Crystal & Symmetry & Case & Functional & Remark & Result & experiment \\
\hline
Zr2MoAu & Fm-3m & on the lattice of Ti2MoAu & BEEF-vdW & - & lowest optical phonon at the zone centre (negative if imaginary) 171.3 cm⁻¹ & - \\
La2LiSi2Zn & P-6m2, hexagonal & - & r2SCAN & - & resistivity from phonons at 300 K (in the basal plane) 89.77 μΩ cm; resistivity from phonons at 300 K (along c) 107.5 μΩ cm; electron-phonon coupling constant λ 0.586; electrons' mean free path at 300 K 2.871 nm & - \\
Sr2NF & R-3m & - & r2SCAN & - & density 4.574 g/cm³; mean distance to the nearest neighbour 2.621 Å; lattice constant a 3.776 Å; lattice constant c 18.36 Å; mean distance from the Sr site to its 6 nearest neighbours 2.667 Å & - \\
TiMo2SiC4 & P3m1 & - & HSE06 & - & volume 12.1 Å³ per atom & - \\
aluminium antimonide & P42/mnm, tetragonal & -1% uniaxial strain along [110] & HSE06 & - & calculated band gap 1.26 eV & unstrained AlSb (cubic, F-43m): band gap = 1.62 eV (298 K) \\
NbRuIr & P63/mmc & - & r2SCAN & - & resistivity times mean free path, ρλ (along c) 12.41 10⁻¹⁶ Ω m² & - \\
YScO4 & Cm & +2% biaxial strain in the (010) plane, other dimensions held & r2SCAN & - & lowest optical phonon at the zone centre (negative if imaginary) 158.9 cm⁻¹; mean electronic relative permittivity 4.179; long-wavelength refractive index (mean over directions) 2.044 & - \\
Cd6S5Se & P-62m, hexagonal & - & PBEsol & - & formation energy -0.50 eV per atom & - \\
IrKTe2 & P-3m1, trigonal & - & RPA@r2SCAN & - & formation energy -0.63 eV per atom & - \\
La2NbVO8 & I-4m2 & - & PBEsol & - & birefringence (extraordinary less ordinary index) 0.203 & - \\
A15 SnTa3 & - & - & r2SCAN-L & - & density of states within about 0.2 eV of the Fermi level 1.175 states/eV per atom & - \\
BaAuO2 & P63/mmc & +2.25% shear strain between [0001] and [11-20] & r2SCAN & without LO-TO splitting & highest zone-center phonon frequency 695 cm⁻¹ & - \\
BaCuAgSnS3Se & P1 & - & PBEsol+D3(BJ) & doubtful: it includes the strain energy of another functional's geometry & energy of mixing from BaAg2SnS3Se and BaCu2SnS3Se in the P1 structure 5.721 meV/atom & - \\
As2SiSn & I-42d, tetragonal & - & HSE06 & - & calculated band gap 0.00 eV & - \\
Ca2LaNbO6 & I4/m, tetragonal & - & PBEsol & - & calculated smallest direct gap 3.106 eV & - \\
chalcopyrite cadmium germanium diarsenide & I-42d, tetragonal & -1.5% uniaxial strain along [110] & PBEsol & - & energy relative to the unstrained cell 1.389 meV/atom; uniaxial stress, positive in tension -1.195 GPa & - \\
YGaN2 & R3m & - & rev-vdW-DF2 & - & mean electron effective mass 0.17 electron masses & - \\
Mg2O5Zn3 & I-4m2, tetragonal & -1% biaxial strain in the (001) plane & PBEsol & without LO-TO splitting & highest zone-center phonon frequency 621 cm⁻¹ & - \\
O6SbScZn2 & R3, rhombohedral & +2.4% uniaxial strain along [0001] & PBEsol & - & static dielectric constant 20.6 & - \\
AsGa2InN2 & P3m1, trigonal & - & SevenNet-l3i5 (machine-learned potential) & - & volume 16.7 Å³ per atom & - \\
CeFeGe3 & I4mm & +1% uniaxial strain along [001] & r2SCAN & - & volume 18.0 Å³ per atom & - \\
ZrAl2 & P6/mmm & - & TM & - & density of states within about 0.2 eV of the Fermi level 0.385 states/eV per atom; mean Fermi velocity 6.399 10⁵ m/s & - \\
Al3AsBP3 & Pmm2, orthorhombic & +1% biaxial strain in the (001) plane, other dimensions held & ωB97X & - & calculated smallest direct gap 6.138 eV & - \\
scandium orthoniobate & Cmc21, orthorhombic & +2.4% biaxial strain in the (001) plane & HSE06 & - & strain normal to the (001) plane -1.159 % & - \\
Fe2O5 & C2/m, monoclinic & on the lattice of Ru2O5 & r2SCAN & - & net magnetic moment 0.99 μB per atom & - \\
SrSWO6 & P3 & - & SevenNet-0 (machine-learned potential) & without LO-TO splitting & highest zone-center phonon frequency 921 cm⁻¹ & - \\
AsBi2Sb5Ti4 & Amm2, orthorhombic & +2.4% biaxial strain in the (010) plane & LDA & - & density of states within about 0.4 eV of the Fermi level 0.507 states/eV per atom; energy relative to the unstrained cell 14.19 meV/atom; mean in-plane stress, positive in tension 4.268 GPa & - \\
Ba2Sr2Ti2Te7Se & P1 & at 2 GPa & r2SCAN & - & lowest optical phonon at the zone centre (negative if imaginary) 28.92 cm⁻¹ & - \\
GeO8Si2Sn & Cmmm, orthorhombic & - & HSE06+BSE & - & refractive index at 589 nm with excitons 1.940 & - \\
Ta2GeC & P63/mmc & - & OFR2 & - & density of states within about 0.2 eV of the Fermi level 0.302 states/eV per atom & - \\
Ba4BrI4P & C2/m, monoclinic & -1.6% biaxial strain in the (100) plane & PBEsol & - & volume 42.8 Å³ per atom & - \\
SrAg2GaGe & I4mm & - & LDA & without LO-TO splitting & highest zone-center phonon frequency 231 cm⁻¹ & - \\